formula & symmetry & system & method & remark & result \\
\hline
WMoRhAl9 & P312 & - & PBEsol+DMFT & - & largest long-lived d-shell local moment in the paramagnetic state 0.146 μ_B; maximum equal-time d-shell moment 1.773 μ_B; quasiparticle mass enhancement 1/Z 1.065 \\
Pt7Pd & Fm-3m & - & PBEsol+DMFT & - & largest long-lived d-shell local moment in the paramagnetic state 0.101 μ_B; maximum equal-time d-shell moment 0.760 μ_B; quasiparticle mass enhancement 1/Z 1.019 \\
Ba2Ag2CoO2Se2 & I4/mmm & - & PBEsol+DMFT & - & largest long-lived d-shell local moment in the paramagnetic state 2.856 μ_B; maximum equal-time d-shell moment 2.893 μ_B \\
Mo3Ru2Ni & P-6m2 & - & PBEsol+DMFT & - & largest long-lived d-shell local moment in the paramagnetic state 0.114 μ_B; maximum equal-time d-shell moment 1.777 μ_B; quasiparticle mass enhancement 1/Z 1.195 \\
Ni2Te & Cmcm & - & PBEsol+DMFT & - & largest long-lived d-shell local moment in the paramagnetic state 0.159 μ_B; maximum equal-time d-shell moment 1.009 μ_B; quasiparticle mass enhancement 1/Z 1.567 \\
NbRhSb & F-43m & - & PBEsol+DMFT & - & largest long-lived d-shell local moment in the paramagnetic state 0.376 μ_B; maximum equal-time d-shell moment 1.791 μ_B; quasiparticle mass enhancement 1/Z 1.188 \\
CuTiP2 & P4/nmm & on the lattice of CuZrP2 & PBEsol+DMFT & - & largest long-lived d-shell local moment in the paramagnetic state 0.127 μ_B; maximum equal-time d-shell moment 1.603 μ_B; quasiparticle mass enhancement 1/Z 1.140 \\
Mo4ZnGeC2 & P-6m2 & - & PBEsol+DMFT & - & largest long-lived d-shell local moment in the paramagnetic state 0.066 μ_B; maximum equal-time d-shell moment 1.749 μ_B; quasiparticle mass enhancement 1/Z 1.099 \\
Cr6O & P-31m & - & PBEsol+DMFT & - & largest long-lived d-shell local moment in the paramagnetic state 0.454 μ_B; maximum equal-time d-shell moment 2.127 μ_B; quasiparticle mass enhancement 1/Z 1.543 \\
Ni5Ge & Cmmm & - & PBEsol+DMFT & - & largest long-lived d-shell local moment in the paramagnetic state 0.178 μ_B; maximum equal-time d-shell moment 1.021 μ_B; quasiparticle mass enhancement 1/Z 1.752 \\
Mn2GaC MAX phase & P63/mmc & - & PBEsol+DMFT & - & largest long-lived d-shell local moment in the paramagnetic state 1.641 μ_B; maximum equal-time d-shell moment 2.451 μ_B; quasiparticle mass enhancement 1/Z 4.107 \\
TlFeB2O6 & R-3 & - & PBEsol+DMFT & not the ground state & largest long-lived d-shell local moment in the paramagnetic state 4.721 μ_B; maximum equal-time d-shell moment 4.747 μ_B \\
Ti2CoS3 & P6322 & - & PBEsol+DMFT & not the ground state & largest long-lived d-shell local moment in the paramagnetic state 1.784 μ_B; maximum equal-time d-shell moment 1.915 μ_B \\
CdNbAu2 & P4/mmm & - & PBEsol+DMFT & - & largest long-lived d-shell local moment in the paramagnetic state 0.173 μ_B; maximum equal-time d-shell moment 1.778 μ_B; quasiparticle mass enhancement 1/Z 1.105 \\
A15 Ti3Pt & - & - & PBEsol+DMFT & - & largest long-lived d-shell local moment in the paramagnetic state 0.199 μ_B; maximum equal-time d-shell moment 1.641 μ_B; quasiparticle mass enhancement 1/Z 1.204 \\
hcp Ni & P63/mmc & +1.5% shear strain between [1-100] and [11-20] & PBEsol+DMFT & - & largest long-lived d-shell local moment in the paramagnetic state 0.335 μ_B; maximum equal-time d-shell moment 1.041 μ_B; quasiparticle mass enhancement 1/Z 2.314 \\
ScTiNO2 & I212121 & - & PBEsol+DMFT & - & largest long-lived d-shell local moment in the paramagnetic state 0.000 μ_B; maximum equal-time d-shell moment 1.248 μ_B \\
Hf3NbCN2 & I4mm & - & PBEsol+DMFT & - & largest long-lived d-shell local moment in the paramagnetic state 0.106 μ_B; maximum equal-time d-shell moment 1.642 μ_B; quasiparticle mass enhancement 1/Z 1.038 \\
MnAg2AuS4 & I-42m & +1% (001) biaxial strain, out-of-plane dimension fixed & PBEsol+DMFT & - & largest long-lived d-shell local moment in the paramagnetic state 2.904 μ_B; maximum equal-time d-shell moment 3.281 μ_B \\
K2MoCl4Br2 & I4/mmm & - & PBEsol+DMFT & - & largest long-lived d-shell local moment in the paramagnetic state 1.871 μ_B; maximum equal-time d-shell moment 2.288 μ_B \\
Co3InC & Pm-3m & - & PBEsol+DMFT & - & largest long-lived d-shell local moment in the paramagnetic state 0.316 μ_B; maximum equal-time d-shell moment 1.446 μ_B; quasiparticle mass enhancement 1/Z 1.765 \\
Ta2TiAl9 & Fmmm & - & PBEsol+DMFT & - & largest long-lived d-shell local moment in the paramagnetic state 0.192 μ_B; maximum equal-time d-shell moment 1.653 μ_B; quasiparticle mass enhancement 1/Z 1.085 \\
V3W2 & R-3m & - & PBEsol+DMFT & - & largest long-lived d-shell local moment in the paramagnetic state 0.217 μ_B; maximum equal-time d-shell moment 1.849 μ_B; quasiparticle mass enhancement 1/Z 1.198 \\
V2Fe3Al & P4/mmm & - & PBEsol+DMFT & - & largest long-lived d-shell local moment in the paramagnetic state 0.694 μ_B; maximum equal-time d-shell moment 1.829 μ_B; quasiparticle mass enhancement 1/Z 1.671 \\